Simulation summary

compound & space group & system & method & substitution energy [eV] \\
\hline
Co3Si7 & Im-3m & Ge substituting for Si (4-fold site), 1 in 28 & PET-OMat-S (machine-learned potential) & 0.32 \\